DFT results

We ran PBEsol on HSE06 geometries on a magnesium-on-aluminum substitution adjacent to a zirconium-on-aluminum substitution (Mg_Al–Zr_Al) in 2H-AlN (q = -1, S = 1/2, approximate Cs symmetry) and found that its net spin on all the Al atoms is 0.20 electrons, its net spin on all the Mg atoms is 0.02 electrons, its net spin on all the N atoms is 0.24 electrons and its net spin on all the Zr atoms is 0.54 electrons. When an aluminum-on-titanium substitution adjacent to a fluorine-on-oxygen substitution (Al_Ti–F_O) in antiferrodistortive SrTiO3 (charge state +1, S = 1/2, at the O site coordinated by 4 Sr and 2 Ti at an average distance of 2.49 Å, approximately C1 symmetry) is calculated with PBEsol on HSE06 geometries (remark: some of the distortion may be the host's own), the net spin on all the Al atoms is -0.01 electrons, the net spin on all the F atoms is 0.00 electrons, the net spin on all the O atoms is 1.05 electrons, the net spin on all the Sr atoms is -0.01 electrons and the net spin on all the Ti atoms is -0.04 electrons. When interstitial H next to interstitial H in θ-Al2O3 (C2/m) (charge -1, spin 1/2, about C1 symmetry) is calculated with HSE06 (remark: this charge is never the stable one), the net spin on all the Al atoms is 0.07 electrons, the net spin on all the H atoms is 0.52 electrons and the net spin on all the O atoms is 0.41 electrons. When a substitutional aluminum impurity adjacent to interstitial carbon (Al_C–C_i) in C (No. 227) (defect charge 0, electron spin 1/2, point symmetry ~C1) is calculated with PBEsol on HSE06 geometries, the net spin on all the Al atoms is 0.00 electrons and the net spin on all the C atoms is 1.00 electrons. We ran r2SCAN on HSE06 geometries on an aluminum-on-silicon substitution adjacent to a carbon-site vacancy (Al_Si–V_C) in 3C-SiC (No. 216) (3C phase, 0 charge state, spin-1/2 state, near-Cs symmetry) and found that its net spin on all the Al atoms is 0.02 electrons, its net spin on all the C atoms is 0.28 electrons and its net spin on all the Si atoms is 0.70 electrons. When an aluminum-on-gallium substitution adjacent to a beryllium-on-gallium substitution (Al_Ga–Be_Ga) in beta-Ga2O3 (q = 0, S = 1/2, 4-fold and 6-fold coordinated Ga sites with mean O–Ga distances of 1.84 and 2.00 Å, approximate C1 symmetry) is calculated with HSE06, the net spin on all the Al atoms is 0.00 electrons, the net spin on all the Be atoms is -0.01 electrons, the net spin on all the Ga atoms is -0.02 electrons and the net spin on all the O atoms is 1.02 electrons. We ran PBEsol on HSE06 geometries on an aluminum-on-hafnium substitution adjacent to a fluorine-on-oxygen substitution (Al_Hf–F_O) in polar orthorhombic HfO2 (No. 29) (net charge -1, electron spin 1/2, host O site with 3 bonds to Hf averaging 2.10 Å, symmetry close to C1) (remark: this charge is never the stable one; the electron may be partly the host's own) and found that its net spin on all the Al atoms is 0.00 electrons, its net spin on all the F atoms is 0.06 electrons, its net spin on all the Hf atoms is 0.62 electrons and its net spin on all the O atoms is 0.32 electrons. We ran r2SCAN on HSE06 geometries on an aluminum-on-gallium substitution adjacent to an iron-on-gallium substitution (Al_Ga–Fe_Ga) in wurtzite GaN (No. 186) (defect charge 0, electron spin 5/2, point symmetry ~C1) and found that its net spin on all the Al atoms is 0.01 electrons, its net spin on all the Fe atoms is 4.00 electrons, its net spin on all the Ga atoms is 0.12 electrons and its net spin on all the N atoms is 0.87 electrons. When an aluminum-on-silicon substitution adjacent to a tin-on-silicon substitution (Al_Si–Sn_Si) in alpha-quartz SiO2 (No. 154) (net charge +1, spin quantum number 1, approx. C1 local symmetry) is calculated with HSE06 (remark: HSE06, which gave the structure, may spread the hole too far), the net spin on all the Al atoms is -0.02 electrons, the net spin on all the O atoms is 2.04 electrons, the net spin on all the Si atoms is -0.02 electrons and the net spin on all the Sn atoms is -0.01 electrons. We ran DD-PBE0 on HSE06 geometries on an aluminum-on-indium substitution adjacent to a zinc-on-indium substitution (Al_In–Zn_In) in c-In2O3 (q = 0, S = 1/2, 6-fold and 6-fold coordinated In sites with mean O–In distances of 2.18 and 2.19 Å, approximate C1 symmetry) (remark: a lower, rearranged state exists) and found that its net spin on all the Al atoms is -0.01 electrons, its net spin on all the In atoms is -0.01 electrons, its net spin on all the O atoms is 1.03 electrons and its net spin on all the Zn atoms is 0.00 electrons. We ran PBEsol on HSE06 geometries on an aluminum-on-boron substitution adjacent to a boron antisite on the nitrogen site (Al_B–B_N) in h-BN (No. 194) (S = 1/2 center of roughly Cs symmetry in charge state +3, lattice constants from experiment) and found that its net spin on all the Al atoms is 0.11 electrons, its net spin on all the B atoms is 0.65 electrons and its net spin on all the N atoms is 0.24 electrons.